DFT results

Mn4Ni3Cu3Ge2 (P-6m2) was studied in r2SCAN, where its volume equals 13 Å3/atom.